DFT results

Calculations on a Ga atom (neighbours O at 1.83, 1.88 and 1.91 Å; H at 1.58 Å; nearest metal Zn at 2.70 Å; 1.55 Å from the defect) at an O vacancy holding one H (charge +1; as H on metal; the missing O was bonded to 1 In, 1 Ga and 1 Zn; nearest metals Ga at 1.5 Å, Zn at 2.4 Å, In at 3.3 Å, Zn at 3.4 Å and Zn at 3.4 Å) in low-density amorphous InGaZnO₄ (5.24 g/cm³) with r2SCAN ΔSCF (remark: not checked against measurements; a learned potential made the glass; without the cell's charged background, about 0.2 eV higher per unit of positive charge) yield a Ga 2p core-level shift (CLS) from the mean Ga binding energy in the pristine film of 0.18 eV.